Calculated properties

Within MS2, Cu2TeSe [P-6m2, No. 187] is found to have a calculated band gap of 0.00 eV.
Within r2SCAN meta-GGA, forsterite (magnesium orthosilicate) (+1.6% uniaxial strain along [100]) is found to have a calculated band gap of 5.65 eV. Measurements on unstrained Mg2SiO4 (forsterite, Pnma) find an optical gap of 7.5 eV (single crystal, onset of absorption, possibly excitonic, band gap may be higher, optical transmission).
Within r2SCAN meta-GGA, PbZnSnSe4 [I-4] (+2% uniaxial strain along [001]) is found to have a calculated band gap of 0.91 eV.
MoW [Ama2, No. 40] (+1.6% biaxial strain in the (010) plane) was studied in TPSS, where its calculated band gap equals 0.00 eV.
HfZr2TiN4 [Pmm2] (Pmm2 order with 62% unlike pairs) was studied in r2SCAN meta-GGA, where its calculated band gap equals 0.00 eV.
TiZrCaBaO6 [F-43m, No. 216] was studied in HSE06 hybrid DFT, where its calculated band gap equals 3.91 eV.
Within GGA-PBE, NaCl-type cadmium telluride is found to have a calculated band gap of 0.00 eV. In the lab, CdTe (phase not stated) shows a band gap of 1.5 eV (rounded value).
Within GGA-PBEsol, GeC3Si6 [Cm, No. 8] is found to have a calculated band gap of 0.00 eV.
Within PBE0, CaSrF4 [P4/nmm, No. 129] is found to have a calculated band gap of 9.95 eV.
SiGe [P3m1] (-1.5% uniaxial strain along [1-100]) was studied in WC, where its calculated band gap equals 0.25 eV. In experiments on Si0.5Ge0.5 (alloy, amorphous), the optical gap is 1.45 eV (film, hydrogenated a-Si,Ge:H, about 50 at.% Ge, glow discharge, Tauc plot).
Ba3GeO5 [I4/mcm, No. 140] was studied in HSE06@PBE, where its calculated band gap equals 4.38 eV.
Within r2SCAN meta-GGA, manganese metavanadate [C2/m, No. 12] (at 16 GPa) is found to have a calculated band gap of 0.00 eV.
Within GGA-PBEsol, MoTi3Si8 [C222, No. 21] is found to have a calculated band gap of 0.00 eV.
stannic oxide [P42/nmc, No. 137] was studied in AM05, where its calculated band gap equals 0.95 eV. In the lab, SnO2 (phase not stated) shows a band gap of 3.6 eV (bulk, approximate).
Within r2SCAN meta-GGA, hexagonal cadmium selenide is found to have a calculated band gap of 1.16 eV. In experiments on it, the band gap is 1.74 eV (α, 298 K).
Within optB88-vdW, TaSiC2 [P-4m2, No. 115] is found to have a calculated band gap of 0.00 eV.